Computed values

Calculations on Bi2TiAlO6 (space group P4/mmm) with MACE-MPA-0 (machine-learned potential) (remark: without LO-TO splitting) yield a top zone-centre optical mode of 643 1/cm.
With PET-OMAD-S (machine-learned potential), we obtain for Sn5SSe4 (space group R-3m) (+1% biaxial strain in the (0001) plane, other dimensions held) an energy difference ΔE with respect to the unstrained lattice of 1.891 meV per atom and an average in-plane stress (tensile positive) of 1.148 GPa.
With PBEsol, we obtain for a 2D slab of CuZnAsBr (remark: doubtful) a work function φ of 5.07 eV.
Calculations on Ga5AlAs6 (space group Cm) with PBE yield a formation enthalpy of -0.36 eV atom⁻¹.